First-principles data

We ran r2SCAN50+SOC on a neutral Zr_Sn center (site 2 of 2) in Hf₂S₁₀Sn₂Zr [Cm] (30 atoms/cell) and found that its calculated widest gap near the Fermi level is 3.618 eV and its calculated gap between filled and empty levels is 3.618 eV.

We ran r2SCAN meta-GGA on ordered LaCuAs₀.₂₅P₀.₇₅ [Imm2] and found that its density of states within about 0.4 eV of the Fermi level is 0.579 states/eV per atom and its energy of mixing from LaCuP and LaCuAs in the P63/mmc structure is 2.386 meV/atom.

When a Sr_W center in alpha-P₂W (substituted fraction x = 1/12) is calculated with r2SCAN meta-GGA, the density of states within about 0.4 eV of the Fermi level is 0.319 states/eV per atom.

We ran r2SCAN meta-GGA on a neutral Va_Se center in CuSeY₂ [P2₁/m] (32-atom cell, μi = μi(pure element)) and found that its formation energy is 4.6 eV.

When HfSn2GeO8 [Immm] is calculated with GGA-PBEsol (remark: without LO-TO splitting), the highest zone-center phonon frequency is 804 cm-1.

When Au substituting for Pd (site 3 of 3) in La2Pd4InSi3 [P-4m2] (1 in 16) is calculated with PET-OMat-S (machine-learned potential), the substitution energy is 0.4 eV.

We ran r2SCAN meta-GGA on Y2Au2Sn [P42/mnm] and found that its lattice constant a is 7.881 Å, its lattice constant c is 7.518 Å, its density is 9.822 g/cm³, its mean distance to the nearest neighbour is 2.929 Å and its shortest distance between two atoms is 2.830 Å.

When AlCo₃Ga₂ [P4/mmm] is calculated with GGA-PBEsol, the formation energy is -0.4 eV/atom.

When a (010) slab of As₂GaK₂Na (slab thickness of about 7 Å) is calculated with r2SCAN meta-GGA, the calculated band gap is 1.1 eV.

When a neutral Va_Am center in AmBrO [P4/nmm] (24-atom cell, μi = μi(pure element)) is calculated with r2SCAN meta-GGA, the formation energy is 8.1 eV.

When a neutral Va_O center (site 6 of 6) in CdO₂Sn [Pm] (24 atoms/cell) is calculated with r2SCAN+rVV10, the mean outward shift of the defect site's first shell of neighbours is -0.261 Å and the largest shift of a host atom is 0.283 Å.

We ran r2SCAN meta-GGA on CuMgO₂ [P4/mmm] and found that its density of states within about 0.4 eV of the Fermi level is 0.343 states/eV per atom and its energy of mixing from MgO and CuO in the Fm-3m structure is -27.41 meV/atom.

We ran v2-sregTM on the (10-10) surface of Bi2AsTe [R-3m] (7.8 Å film) and found that its work function is 4.4 eV.

We ran PBEsol+DMFT on a neutral Va_Hf center in Co₃Hf₂Mn [R3̄m] (24 atoms/cell) and found that its largest lasting moment of a d shell in the paramagnet is 2.115 μB and its largest instantaneous moment of a d shell is 2.749 μB.

We ran PET-MAD-S 1.6 (machine-learned potential) on Al₃Pt₄Zn [I4/mmm] (remark: without LO-TO splitting) and found that its highest zone-center phonon frequency is 336 cm-1.

We ran HSE06 hybrid DFT on the (110) surface of Ti2WCu [P4/mmm] (6.7 Å film) and found that its density of states within about 0.2 eV of the Fermi level is 0.690 states/eV per atom.

When a neutral Ag vacancy (next to 6 Ag and 6 Al) in Ag3Al5 [P2/m] (32-atom cell) is calculated with GGA-PBEsol, the density of states within about 0.4 eV of the Fermi level is 0.307 states/eV per atom.

We ran GGA-PBEsol on a Mn_V center (6-fold site) in NbV₂ [P6₃/mmc] (substituted fraction x = 1/24) and found that its density of states within about 0.4 eV of the Fermi level is 0.953 states/eV per atom.

We ran GGA-PBEsol on BaSr2Zn [P4/mmm] (remark: without LO-TO splitting) and found that its highest zone-center phonon frequency is 110 cm-1.

When AlRu₄Ta₂Ti [P4/mmm] is calculated with PET-MAD-S 1.6 (machine-learned potential), the formation energy is -0.7 eV/atom.

We ran r2SCAN meta-GGA on a neutral Au vacancy (site 1 of 2) in PdAu4In2 [Cmmm] (28-atom cell) and found that its density of states within about 0.4 eV of the Fermi level is 0.354 states/eV per atom.

We ran r2SCAN+rVV10 on a Cl_S center (4-fold site) in BaCo₂S₃ [Cmcm] (substituted fraction x = 1/12) and found that its largest spin moment on one atom is 2.083 μB.

When a Cl_S center (next to 4 Cd) in ordered Cd₀.₅Zn₀.₅S₀.₅Se₀.₅ [P3m1] (25% Cl-doped) is calculated with r2SCAN+rVV10 (remark: doubtful), the net spin moment of the cell is 0.156 μB and the largest spin moment on one atom is 0.042 μB.

We ran PET-OMat-S (machine-learned potential) on the (112̄0) surface of ordered In₀.₅Ga₀.₅P₀.₅Sb₀.₅ [P3m1] (film thickness 4.2 Å) and found that its surface energy is 0.2 J/m2.